First-principles data

crystal & space group & system & method & instantaneous KE of the primary recoil (t = 37.65 fs) [eV] & instantaneous KE of the primary recoil (t = 55.36 fs) [eV] & instantaneous KE of the primary recoil (t = 86.27 fs) [eV] \\
\hline
Si & Fd-3m & recoiling Si atom, bonded to 4 Si, 144-atom cell at 0 K, kicked about 3° off [221], 19° from pointing at a bonded neighbour, on a line that passes 0.8 Å from the Si atom 2.2 Å ahead, one trajectory after a recoil of 15.7 eV & r2SCAN molecular dynamics & 1.77 & 0.87 & 0.02 \\